Simulation summary

Crystal	Space group	Case	Theory	Remark	Result	observed
Ba<sub>2</sub>GaO<sub>3</sub>Br	P4/nmm	in the Ba<sub>2</sub>InO<sub>3</sub>Br lattice	DD-RSH-CAM	-	calculated smallest valence-to-conduction band gap at the same k-point 3.957 eV	-
Ba<sub>2</sub>MnB<sub>2</sub>O<sub>6</sub>	C2/m	ferromagnetic	HSE	doubtful	m<sub>h</sub>* (harmonic average over directions) 1.533 mₑ	-
Zr<sub>4</sub>W	I4/m	-	WC	-	D(E) averaged from about 0.2 eV below to about 0.2 eV above E<sub>F</sub> 1.259 states/eV per atom	-
cuprous azide	I4<sub>1</sub>/amd	-	HSE	-	calculated smallest valence-to-conduction band gap at the same k-point 1.976 eV	CuN3 (I41/a): band gap 4.17 eV
CoNi<sub>7</sub>Si<sub>2</sub>Ge<sub>2</sub>	Pm	-	PET-OMat-S (machine-learned potential)	-	average volume per atom 11 Å³ per atom	-
InCuO	Cmme	-	PBEsol+D3	-	D(E) averaged from about 0.2 eV below to about 0.2 eV above E<sub>F</sub> 0.110 states/eV per atom	-
Fe2Sb3	R-3c	-	HSE	-	net magnetization 1.1 Bohr magnetons per atom	-
FeCo<sub>2</sub>Ni<sub>9</sub>	P4/mmm	pressurized to 2 GPa	EAM (force field)	-	average volume per atom 11 Å³ per atom	-